compound & symmetry & system & theory & remark & result \\
\hline
Mg_Ti in Al3Ti(110) (Al-terminated, site depth 4.0 Å) & - & - & rev-vdW-DF2 & - & vertical position of Mg above the clean surface's outermost atoms -3.85 Å; displacement Δr of Mg from its nominal lattice site 0.18 Å; nearest-neighbor Mg–Al distance 2.76 Å; Bader charge of the magnesium atom 1.46 e; maximum atomic displacement d_max in the host 0.29 Å \\
Ru(0001) with one hcp-bound O atom per four top-layer Ru atoms (2×2 periodicity) & - & F atom (bonded to H, and to Ru of the surface; donating an H bond to O) of intact adsorbed HF, coverage 0.99 per nm² & RPBE ΔSCF on r2SCAN+rVV10 geometries & its lab check passed, but had no case like this & EB(F 1s) (EF = 0, calibrated to one experimental line) 686.36 eV \\
ZrO2 (polar orthorhombic, No. 29) doped with Sc and Nb on 6.25% and 6.25% of the cation sites respectively & - & stress-free, one quasi-random Zr28Sc2Nb2O64 cell, uniform polarization reversal with oxygen crossing the cation planes, through Pbcm & LDA & not checked against measurements & polarization switching barrier 124.1 meV per formula unit; energy of the polarization-reversed state with respect to the starting state, for a fixed dopant arrangement 0.6 meV per formula unit; half the switched polarization along c 66.2 μC/cm² \\
gaseous Ir(dmae)2 & - & name: bis(2-dimethylaminoethoxo)iridium & ωB97M-V without VV10//ωB97X-D3(BJ) & not checked against measurements & mean electronic polarisability at zero frequency 23.8 Å^3 \\
hydrolytic scission of the Si–N linkage of Si(NH2)3-NHSiH3, a molecular model of silicon nitride, facilitated by 1,2-diaminoethane in aqueous medium & - & 3 further explicit waters, etchant at 1 mol/L, associative path & PBE0-D3(BJ)/SMD//B3LYP-D4 & this method missed its lab check; the change with temperature is unreliable; probably overstates the barrier, as another protonated group would leave first; ωB97M-V's Si-N barriers are far below those from measured etch rates & lg(k/s⁻¹) per bond from Eyring theory at 80 °C and c(etchant) = 1 mol/L 1.6 \\
bixbyite-type In2O3(111) prehydroxylated with 3.4 OH/nm² in bridge sites, after uptake of 3.4 HF/nm² & - & reaction HF(g) → HF(surface, split or whole), 1.78 nm² cell & RPBE//r2SCAN+rVV10 & not checked against measurements; a rebuilt layer, which a real surface needn't reach & integral reaction energy at this coverage, averaged from zero coverage -0.86 eV; avg. reaction energy, initial coverage 2.3 nm⁻², final coverage as stated -0.73 eV \\
clean copper (111) surface & - & reaction RuO4 → RuO3* + O* at a full inhibitor layer of pyrrole (bound by pyrrole → C4H4N* + ½ H2; 4.0 per nm²), 1.48 nm² cell & rev-vdW-DF2//r2SCAN+rVV10 & not checked against measurements; its electronic state is in doubt; the inhibitors move aside, over an unknown barrier & ΔETS (vs. separated reactants) -1.15 eV; Ea from the adsorbed state 1.16 eV; change in transition-state energy due to the inhibitor (inhibited − uninhibited, most favorable site on each) 0.65 eV \\
SiH2OC(CH3)(CHC(CH3)(O)) on the (111) surface of platinum & - & - & optB88-vdW//rev-vdW-DF2 & the same calculation in rev-vdW-DF2 missed its lab check; some starts fell apart, so it may be short-lived & formation energy relative to CH4(g), H2O(g), SiH4(g) and H2(g) 2.36 eV \\
a-Al2SiO5 & - & reaction Si-O + NH3 → Si-NH2 + H-O of one molecule with one Si-O bond, at one 1.61 Å bond picked for a low transition state, with the attacked Si bonded to 4 O, and the leaving O to 1 Si and 1 Al at an angle of 122° to the bond & transition-state theory on r2SCAN+rVV10 & not checked against measurements; a learned potential made the glass; other bonds change too; includes the molecule's move from another atom, where it may react more easily; rough, as the saddle's unstable mode wasn't resolved; the attacked bond doesn't fully break; no tunnelling or back reaction & log10 of the attempt frequency in s⁻¹ at 25 °C, including the zero-point energy factor 13.7; log10 of the attempt frequency in s⁻¹ at 400 °C, including the zero-point energy factor 13.2; log10 of the attempt frequency in s⁻¹ at 900 °C, including the zero-point energy factor 13.0 \\
AlN & P6_3mc & Mn_Al at the (10-10) IDB* inversion domain boundary, charge -1 & r²SCAN & - & m_Mn at the fault-plane nearest site 4.26 μB; magnetic moment of Mn far from the fault 4.26 μB \\
the reaction NO* → N* + O* on Co/Si-terminated CoSi2(110) & - & - & RPBE//rev-vdW-DF2 & - & energy barrier for the surface reaction from the adsorbed initial state 0.64 eV \\
bare buckled-dimer Ge(100)-p(2×2) surface & - & band of the Hf-Cl stretch of Cl bonded to Ge and Hf (one mode per cell) at the reacting site after the step HfCl4 → HfCl3* + Cl*, 1.3 nm² cell & r2SCAN+rVV10 & the product may have lower forms & average interatomic distance in the bonds that stretch 2.442 Å; Cartesian force constant of the bonded pair projected onto the bond axis 8.5 eV/Å²; band composition (share of the assigned motion) 78 % \\